cesium gold titanium telluride (Cs2Au2TiTe4) [C222, no. 21] by hybrid DFT (HSE06) -> calculated direct band gap 1.89 eV, calculated band gap in the presence of spin-orbit coupling 1.31 eV, calculated smallest same-k valence-to-conduction gap with SOC 1.88 eV